Calculated properties

BeGeSi29N40 [P1] / DFT (r2SCAN) / formation energy per atom -1.22 eV per atom
orthorhombic silicon diselenide / r2SCAN+rVV10 / G 7 GPa / Young modulus 18 GPa
GeO2 [I4/m] / hybrid DFT (HSE06) / calculated minimum direct band gap 4.22 eV / density ρ 5.89 g/cc / energy above the convex hull of competing phases 29 meV/atom [lab value: GeO2 (rutile, P42/mnm): band gap = 4.68 eV; GeO2 (tetragonal, P42/mnm): density = 6.239 g/cm³ (298 K)]
HgCl2 [P42/mnm] / an optimally tuned hybrid (PBE-based) / tuned short-range Fock exchange fraction α 41.3 % / spread of the Wannier function used for tuning 1.61 Å²
Li4CaW3O12 [P2/c] / DFT (r2SCAN) / B0 73 GPa
GaSi3Sb [Cc] / hybrid DFT (HSE06) / calculated minimum direct band gap 1.60 eV
Li3Sr2Bi [R-3m], (11-20) slab / r2SCAN+rVV10 / surface energy σ 0.47 J/m^2
Zr4Mo3C2N2 [I4/mmm], (001) surface / DFT (r2SCAN) / surface energy σ 1.27 J/m^2
Mo3NiSi4 [R3] / DFT (r2SCAN) / B0 209 GPa
filled beta-Mn-type Mo3Re2C / DFT (r2SCAN) / B0 327 GPa
MnCo5Pt4 [C2/m] / DFT (r2SCAN) / formation energy per atom -0.19 eV per atom
KCuZrSeS2 [Cmcm] / DFT (r2SCAN) / formation energy per atom -1.43 eV per atom
FeSc4V3O16 [P-4m2] / r2SCAN+U / B0 160 GPa
Bi4B6O15 [C2/c] / DFT (r2SCAN) / net magnetization 0.00 μB per atom
Si3B2N6 [I-43m] / DFT (r2SCAN) / formation energy per atom -1.10 eV per atom
tetragonal arsenic(V) oxide / hybrid DFT (HSE06) / net magnetization 0.00 μB per atom
HoPaO4 [I4_1/amd] / DFT (r2SCAN) / self-trapped hole (STH) binding energy 0.05 eV / depth of the hole polaron level 0.91 eV
La3Cu3Sb4 [I-43d], H in an interstitial position (H_i) / r2SCAN, against HSE06's band edges / ΔE_form(H_i, q = +1) at the VBM 0.99 eV
double perovskite Ca2AlTaO6 / DFT (r2SCAN) / B0 192 GPa
K5NaIn2NHS5 [P1] / DFT (r2SCAN) / G 10 GPa / Young modulus 25 GPa
AuAl7F24 [P-1], no spin / r2SCAN0 / formation energy per atom -3.57 eV per atom
CaAg5BeAl5Te12 [C2], (20-1) surface / DFT (r2SCAN) / surface energy σ 0.31 J/m^2
K2BaV2(PO4)4 [C2/m] / r2SCAN+U / G 32 GPa / Young modulus 80 GPa
ReIr3 [P6_3/mmc] / DFT (r2SCAN) / formation energy per atom -0.15 eV per atom